Calculated properties

When the water-solvated [Mo(C2O4)(OH)2(H2O)2] complex (distorted octahedral, triplet, ligand bound by 2 carboxyl O; ligand, in any protonation state: oxalate) is calculated with B3LYP-D4/C-PCM with no outer waters, the d(Mo–O_carboxyl) is 2.070 Å, the minimum Mo–OH bond distance is 1.896 Å, the Mo–OH bond length (max) is 1.909 Å, the shortest Mo–OH2 bond length is 2.170 Å and the max. molybdenum–water bond length r(Mo–Ow) is 2.257 Å.